DFT results

At the r2SCAN with spin-orbit coupling in second variation level, MgZr3Fe8 (R3m) shows an orbital moment of the most magnetic atom in r2SCAN of 0.037 μB.